HISS predicts that O-site F complexed with a vacancy on the O sublattice in alpha-quartz SiO2 (μ_tot(q = +1) = 0 μB, μ_tot(q = 0) = 1 μB) (remark: such values missed their lab check) has a vertical emission energy if radiative (electron capture at charge +1) of 0.63 eV, a vertical photoionization energy (electron release from charge 0) of 5.40 eV, a vertical emission energy if radiative (hole capture at charge 0) of 3.57 eV and a vertical photoionization energy (hole release from charge +1) of 8.34 eV.

PBEsol predicts that Ni adatom on clean wz-ZnO(10-10), single-adatom limit (non-reacted adsorption configuration) (remark: the same calculation in r2SCAN+rVV10 missed its lab check; the intact adatom is only metastable) has a binding energy against the free atom (positive if bound) of 2.85 eV.

RPBE//rev-vdW-DF2 predicts that the reaction AlH2(N(CH3)2)* → AlH2* + N(CH3)2* on Al-terminated D023-ZrAl3(110) has an activation barrier from the adsorbed reactant of 0.70 eV and an energy of the transition state relative to the gas-phase reactant of -0.95 eV.

r2SCAN-D4//ωB97X-D3(BJ) gives the protonolysis reaction SiCl(NH2)3(g) + NH3(g) → Si(NH2)4(g) + HCl(g) (remark: the same calculation in ωB97M-V missed its lab check on activation energies) a transition-state enthalpy at 298 K (relative to the separated reactants, singlet path, step 2 of 2) of -12.6 kJ/mol.

r2SCAN predicts that AlSb (F-43m) (in tension along [110], other stresses relaxed) has a stiffness of the softest long-wavelength acoustic wave (at 20% tensile strain) of 5.4 GPa.

LAK on r2SCAN geometries predicts that a Ga atom (neighbours O at 1.81, 1.83, 1.90 and 1.99 Å; nearest metal Zn at 2.73 Å; 4.68 Å from the defect) at an O vacancy (charge +1; the missing O was bonded to 2 Ga and 1 Zn; nearest metals Ga at 1.8 Å, Zn at 1.9 Å, Ga at 2.2 Å, Ga at 2.7 Å and Zn at 3.3 Å) in amorphous Ga-Zn mixed oxide with a molar Ga-to-Zn ratio of 2:1 (remark: not checked against measurements; a learned potential made the glass; the isotropic part lacks core polarization; this form is never the stable one in HSE06) has an isotropic ⁶⁹Ga hyperfine coupling of 54.8 MHz, a principal ⁶⁹Ga hyperfine value (smallest in size) of 52.5 MHz, a principal ⁶⁹Ga hyperfine value (middle in size) of 52.7 MHz and a principal ⁶⁹Ga hyperfine value (largest in size) of 59.1 MHz.

harmonic transition-state theory on optB88-vdW//rev-vdW-DF2 gives RhCl(CO)2* → RhCl(CO)* + CO* on CH3-precovered Rh(211) (7.5 CH3/nm²) (1.07 nm² surface supercell) (remark: the same calculation in rev-vdW-DF2 missed its lab check on clean surfaces' barriers; the layer rearranges into a higher form than its reference, and a lower one may exist; may be too fast, as any rise to the separated fragments isn't counted) a log10 of the forward rate constant in s⁻¹ (200 °C) of 8.6, a log10 of the forward rate constant in s⁻¹ (300 °C) of 9.4, a log10 of the forward rate constant in s⁻¹ (400 °C) of 9.9 and a log10 of the reaction probability per collision from the gas (300 °C, if the layer doesn't block it) of 0.0.

PBEsol ΔSCF on r2SCAN+rVV10 geometries predicts that a surface Al atom (bonded to 3 N, and to O of the adsorbate; 1.7 Å below the adsorbate-free surface's top heavy atom) beside intact adsorbed MeOH on AlN(0001) with 75% F coverage relative to the top-layer Al sites (adsorbate coverage of 1.00 per nm²) (remark: its lab check passed, but had no case like this; the slab has an unscreened polarization field; the slab's own field lowers the top's lines by roughly 0.55 eV against the substrate's; a bond of the surface opens) has a core-level Al 2p3/2 binding-energy shift (relative to the substrate's own line) of 0.32 eV.

ωB97M-V/SMD//B3LYP-D4 predicts that the aqueous cleavage of the Ti-O bond of Ti(OH)3-OSi(OH)3 (a cluster model of a silicate of Ti) by H3PO4 (3 further explicit waters, etchant at 1 mol/L, a path on which the metal first binds the new group) (remark: this method missed its lab check; includes the metal's uptake of water; the metal may hold too few waters; forms with a further bridge, which can be much lower, were left out) has an electronic energy of the third intermediate relative to the separated reactants (with the bond whole and a new group other than water on the metal) of -90.1 kJ/mol, an electronic energy of the fourth transition state relative to the separated reactants (Ti-O breaks) of -75.6 kJ/mol and an electronic energy of the product complex relative to the separated reactants of -98.4 kJ/mol.

rev-vdW-DF2//r2SCAN+rVV10 gives the reaction O(surface) + F2(g) → 2 F(surface) + 1/2 O2(g) on clean TiO2-terminated tetragonal SrTiO3(001) surface after substitution of 7.4 O nm⁻² by 2 F each (surface unit cell of 1.21 nm²) (remark: not checked against measurements; a rebuilt layer, which a real surface needn't reach; the slab may be too thin) a mean reaction energy (from zero up to this coverage) of -4.96 eV.

HSE06 (relaxed in HSE06) gives amorphous gallium zinc oxide (Ga:Zn = 1:2 in atomic ratio) with interstitial oxygen (per-site values, averaged) (remark: a learned potential made the glass; not checked against measurements; it may sooner change its charge at some sites; a lower hop is often missed) a lowest single-hop barrier (charge -2, the spare oxide ion moves on) of 0.84 eV.

PBEsol gives In randomly substituted for Al in cubic Al3Sc (Pm-3m, #221) (concentration 33% on the aluminum sublattice, 25.0 per 100 sites overall) a density of 4.75 g/cm³ and a volume change from the perfect crystal with as many sites (uncertain by 0.5 points or more) of 10.2 %.

optB86b-vdW on r2SCAN geometries predicts that Pd impurity in cubic ZrN (Fm-3m, #225) (chemical potentials bounded by the elemental phases or spontaneous vacancy formation, competing compounds not considered) (remark: not checked against measurements) has an equilibrium activation energy of diffusion as an interstitial, from its most stable site (Zr-rich) of 6.42 eV and an equilibrium activation energy of diffusion as an interstitial, from its most stable site (N-rich) of 7.55 eV.

r2SCAN+rVV10//rev-vdW-DF2 predicts that NH3* on Al-terminated NiAl(100) (remark: the same calculation in rev-vdW-DF2 missed its lab check on binding energies) has a harmonic free energy of adsorption at 10 Pa (200 °C) of -0.31 eV, a harmonic free energy of adsorption at 10 Pa (300 °C) of -0.09 eV and a harmonic free energy of adsorption at 10 Pa (400 °C) of 0.12 eV.

r2SCAN+rVV10 predicts that the layered Ruddlesden-Popper perovskite Ba5Zr4O13 (stress-free, space group Ccce) (remark: not checked against measurements; its symmetry isn't settled) has a mean bond length of Ba of 2.924 Å, a shortest bond of Ba of 2.628 Å, an effective coordination number of Ba of 10.6, a largest displacement of Ba from its ideal site of 0.06 Å, a mean bond length of Zr of 2.098 Å and a shortest bond of Zr of 2.088 Å.

PBEsol on HSE06 geometries predicts that Ge-site Al complexed with Ge-site Y in hexagonal GeO2 (charge -1, spin 1/2, about C1 symmetry, nucleus: Ge with 4 O at 1.72 to 1.75 Å, 3.09 Å from the atom with the most spin) has a quadrupole coupling eQVzz/h of ⁷³Ge of 21.1 MHz and a net spin on the atom (in its Voronoi cell) of -0.001 electrons.